Task: estimate the rVV10 result for C11H20P2O3 (space group P1).
Answer: formation enthalpy -0.29 eV per atom

Q: What does SG4 give for Al₃B₃Sb₄As₂ (space group P3m1)?
A: The formation enthalpy is 0.29 eV per atom.

Task: estimate the r²SCAN-L result for Mn16SnGe (space group C2/m) (remark: doubtful: it includes the strain energy of another functional's geometry).
Answer: formation enthalpy 0.17 eV per atom

Task: estimate the PBEsol result for FeAs₃O₇ (space group C222₁) (remark: not the ground state).
Answer: formation enthalpy -1.00 eV per atom

Q: What does PBEsol give for AgPS₃ (space group Immm) (remark: doubtful: it relaxed to a cell whose proportions differ from the given one's by over 8%)?
A: The formation enthalpy is 0.01 eV per atom.

Task: estimate the rev-vdW-DF2 result for PtTaS₂Te₂ (space group P3m1).
Answer: formation enthalpy -0.49 eV per atom

Q: What does PBEsol give for ordered Sn₀.₅Si₀.₅C₇ (space group R3m)?
A: The formation enthalpy is 0.61 eV per atom.

Q: What does rVV10 give for C₁₂H₈N₂Se₄ (space group P-1)?
A: The formation enthalpy is 0.11 eV per atom.